DFT results

Al$_2$MnO$_6$Ti [R3, #146]
functional: r2SCAN+U
Pugh's ratio B/G: 2.03
longitudinal wave velocity: 8.95 km/s
shear-wave speed c$_s$: 4.88 km/s
average acoustic velocity: 5.45 km/s
Debye temperature θ$_D$: 765 K
κ$_{ph}$,min: 2.3 W/m·K

In$_2$SSe$_3$Zn [P1, #1]
functional: r2SCAN+rVV10
C$_{24}$: 2.5 GPa
C$_{25}$: 0.0 GPa
C$_{26}$: -2.2 GPa
C$_{34}$: 2.6 GPa
C$_{35}$: 2.7 GPa
C$_{36}$: -0.9 GPa

AgO$_7$P$_2$V [P2$_1$/c, #14]
functional: r2SCAN+U shifted to the HSE06 gap
photon energy at which the direct absorption coefficient reaches 1 μm⁻¹: 3.29 eV
calculated energy difference ΔE (absorption onset minus band gap): 0.07 eV
photon energy at which the direct absorption coefficient reaches 10 μm⁻¹: 5.61 eV
linear absorption coefficient (direct transitions, 589 nm): 0.00 per μm
ideal solar cell efficiency for a 0.5 μm thick absorber with direct absorption only: 1.9 %

Al$_4$AuCa$_2$Pt$_3$ [P$\bar{4}$m2, #115]
functional: r2SCAN
formation enthalpy: -0.99 eV atom⁻¹

C15H13BrN2O [P21]
functional: r2SCAN+rVV10
Br quadrupolar coupling magnitude: 541 MHz
frequency of the uppermost Br NQR line: 271 MHz

CeLa$_4$P$_5$ [I4/m, #87]
functional: HSE06
calculated energy gap: 0.10 eV

LaMg$_3$ [P6$_3$/mmc, #194]
functional: r2SCAN
C$_{11}$: 57.6 GPa
C$_{12}$: 26.9 GPa
C$_{13}$: 20.8 GPa
C$_{33}$: 77.7 GPa
C$_{44}$: 11.3 GPa

CrMn$_3$Ta$_4$ [P4/mmm, #123]
functional: r2SCAN
bulk elastic modulus: 240 GPa

CuPSe$_5$Ti [P$\bar{1}$, #2]
functional: r2SCAN+rVV10
C$_{45}$: 0.8 GPa
C$_{46}$: 0.9 GPa
C$_{56}$: 2.7 GPa

Au$_2$CuPd$_3$ [Cmmm, #65]
functional: r2SCAN
DOS at E$_F$ with SOC: 0.51 per eV per atom

BaLiP [P$\bar{6}$m2, #187]
functional: r2SCAN+rVV10
shear modulus G: 27.2 GPa
E-modulus: 67.1 GPa
Poisson's ratio: 0.23
volumetric mass density: 3.87 g/cc
bulk modulus: 41.5 GPa
universal anisotropy index A^U: 0.37

GaZn$_5$ [P4/mmm, #123]
functional: r2SCAN
volume-normalized absorption cross section of a small nanosphere in water (400–700 nm): 5.2 μm²/μm³
volume-normalized absorption cross section of a small nanosphere in water (700–1350 nm): 0.52 μm²/μm³

Sr2NiAgAs2 [P-6m2]
functional: r2SCAN
4p orbital population per As atom (occupied states): 4.5
band center ε_4p − E$_F$ of occupied As states: -2.55 eV

AlAuBa [P2$_1$3, #198]
functional: r2SCAN
bulk elastic modulus: 51 GPa

Li3Rh2PaS6 [C2/m]
functional: r2SCAN
calculated energy gap: 0.00 eV

AsAuBa [P6$_3$/mmc, #194]
functional: r2SCAN+rVV10
⟨q$_{Bader}$⟩(Ba): 1.37 e
⟨q$_{Bader}$⟩(Au): -0.62 e
⟨q$_{Bader}$⟩(As): -0.74 e